According to PBEsol on r2SCAN geometries, a V(W)⁰ center in W in #223 (remark: not checked against measurements) has a defect formation energy of 3.75 eV. According to r2SCAN with semicore states, an In atom (bonded to 5 O at 2.06 to 2.19 Å) in low-density amorphous InGaZnO4 (5.53 g/cm³) (defect-free, quenched sample 8) (remark: such values missed their lab check, which had only other elements; a learned potential made the glass) has a C_Q (e²qQ/h) of ¹¹⁵In of 229 MHz. According to ωB97M-V//ωB97X-D3(BJ), removal of one neutral bromine atom from gaseous ZrClBr2⁻ to leave ZrClBr⁻ (remark: not checked against measurements; a ground state's spin is unsure) has a 0 K dissociation energy of 4.40 eV. According to r2SCAN+rVV10, a surface O atom (bonded to 2 Hf; 0.7 Å below the adsorbate-free surface's top heavy atom) beside the adsorbed product of the step O-H* + (O)2Hf(NEtMe)2* → (O)3Hf(NEtMe)* + HNEtMe (earlier: Hf(NEtMe)4 binds at O-H and loses NEtMe as HNEtMe, then the grafted group loses NEtMe as HNEtMe to another O-H) on hydroxylated m-HfO2(-111) with terminal and bridging OH coverages of 2.3 and 2.3 nm⁻² (coverage 0.76 per nm²) (remark: the product may have lower forms) has an O-Hf bond length (min) of 1.93 Å and a longest O–Hf bond length of 1.99 Å. At the transition-state theory on ωB97M-V//r2SCAN+rVV10 level, the reaction O-H* + HfCl4 → O-HfCl3* + HCl at a full inhibitor layer of (dimethylamino)trimethylsilane (bound by SiMe3(NMe2) + H* → SiC3H9* + C2H7N; 2.7 per nm²), less one molecule per cell, on amorphous MoO3 with 4.1 OH per nm² (a model of molybdenum's native oxide) (1.46 nm² cell, gas at 10 Pa) (remark: not checked against measurements; a surface atom is drawn up, over an unknown barrier; an unconfirmed saddle; one patch of a glass that a learned potential made; with estimated vibrations) shows a kB T² d ln k/dT for the reaction from the adsorbed state at 250 °C of 0.75 eV, a log10 of the rate constant from the adsorbed state in s⁻¹ at 250 °C of 5.9 and a log10 γ (γ = reaction probability per collision) at 250 °C of -0.3. At the HSE06 on r2SCAN geometries level, an O atom (bonded to 1 In and 2 Ga; 2.91 Å from the defect) at interstitial H (charge -1; as H on metal; nearest metals In at 1.9 Å, In at 2.0 Å, Ga at 3.2 Å, Ga at 3.3 Å and In at 3.3 Å) in amorphous InGaZnO_x (In/Ga/Zn molar ratio 2/1/1) (remark: such values missed their lab check; a learned potential made the glass; usually not the lowest form at this charge) shows a ¹⁷O NMR quadrupolar coupling parameter C_Q of 5.62 MHz. At the HSE06 level, Te on S's site in free-standing monolayer 1T-SnS2 (remark: the defect holds the carrier little better than the perfect sheet does; one charge is never the lowest in HSE06 (negative U); such values missed their lab check) shows an ε(1+/0) − Ev of 0.28 eV, an Ec − ε(1+/0) of 2.24 eV and a charge-state transition energy E(+1/0) on the absolute vacuum scale of -7.16 eV. According to rev-vdW-DF2, Rh(CH3C(O)CC(CH3)O)(CO)2 adsorbed on a (110)-oriented RhAl substrate with a mixed Al/Rh terminating layer has a r_max(C–O), adsorbate-internal bonds of 1.33 Å. At the transition-state theory on PBEsol level, a lone indium adatom on the graphene surface (remark: the same calculation in r2SCAN+rVV10 missed its lab check on barriers; the prefactor is assumed, and may be tenfold off; only a scale, as the barrier is under 3 kT) shows a site-to-site jump frequency per path along the easiest direction at 250 °C of 1.1e+12 s⁻¹ and a site-to-site jump frequency per path along the easiest direction at 400 °C of 2.4e+12 s⁻¹. According to r2SCAN-D4/SMD//B3LYP-D4, the reaction of the OH⁻ anion with Zr(OH)3–OZr(OH)3 (model compound for ZrO2) that cleaves the Zr–O linkage in water (3 further explicit waters, etchant at 1 mol/L, hydrolysis) (remark: this method missed its lab check; the change with temperature is unreliable; the metal has fewer neighbors than in many solids, so may react far more easily than its film; the metal may hold too few waters; ωB97M-V's barriers on metals are below measured ones; forms with a further bridge, which can be much lower, were left out) has a log10 k (Eyring, per bond, k in s⁻¹, 80 °C, 1 M etchant) of 6.6. At the r²SCAN level, Ru(i) diffusion in NbC in #225 shows a q_Bader(Ru) at the transition state of -0.04 e, a Ru magnetic moment at the saddle point of 0.0 μB, a transition-state relaxation volume of 22.7 Å³, a shortest Ru-C interatomic distance at the saddle point of 1.93 Å and a shortest Ru-Nb interatomic distance at the saddle point of 2.10 Å. At the r2SCAN+rVV10 level, a free-standing (101) slab of polar orthorhombic (Pca21) Hf0.5Zr0.5O2 with 8 cation layers (polar axis c, Hf and Zr in alternate planes, in-plane lattice relaxed, with areas as cut, with 1 × (OH⁻ added on the positive face and H⁺ added on the negative face) per 37 Å² cell) (remark: not checked against measurements) shows an effective CN in cation plane 1, counted from the surface toward which the polarization points of 5.3, an effective CN in cation plane 2, counted from the surface toward which the polarization points of 6.9, an effective CN in cation plane 3, counted from the surface toward which the polarization points of 6.9, an effective CN in cation plane 4, counted from the surface toward which the polarization points of 6.7, an effective CN in cation plane 5, counted from the surface toward which the polarization points of 6.8 and an effective CN in cation plane 6, counted from the surface toward which the polarization points of 6.8.